DFT results

Calculations on Ba2PdCuAl6 (R-3m) with HSE06 yield a V/N of 22.8 Å³ per atom.
Calculations on HfB (Cmcm) with LDA yield a V/N of 12.4 Å³ per atom.
With r²SCAN, we obtain for In₂GaTe₂Se (P-3m1) (+3% biaxial strain in the (11-20) plane) an εzz (z normal to the (11-20) plane) of -2.434 %.
Calculations on Ti₆HfNb₂In₃ (Cmmm) (+2.4% biaxial strain in the (001) plane) with GGA-PBEsol (remark: without LO-TO splitting) yield a top zone-centre optical mode of 236 cm-1.
With HSE06+D3(BJ), we obtain for ZrTe₂S (P2₁/m) (remark: doubtful: this method may have relaxed the cell to another structure than the given one) a mean density of states in a window of roughly ±0.4 eV centred on EF of 0.155 states/eV per atom.
With HSE06+D3(BJ), we obtain for HfPt3S8 (P-3m1) (on the lattice of TiPt3S8) a computed lowest direct bandgap of 1.550 eV.
Calculations on Sr₂ZrTiO₆ (C2/m) with GGA-PBEsol yield a V/N of 12.8 Å³ per atom.
Calculations on TiWPtCu (Pmmm) with GGA-PBEsol yield a V/N of 14.2 Å³ per atom.
Calculations on BaMgAsBr (P4/nmm) with r²SCAN+SOC yield a V/N of 29.5 Å³ per atom.
Calculations on Nb₂MnVPt₄ (Cmmm) with GGA-PBEsol yield a net magnetization of 0.28 Bohr magnetons per atom.
Calculations on MgScCu₂ (Immm) with HSE06 yield a mean density of states in a window of roughly ±0.4 eV centred on EF of 0.540 states/eV per atom.
Calculations on CuAgZnGeS4 (I-4) with r²SCAN yield a hole effective mass (harmonic mean over directions) of 0.380 m_e.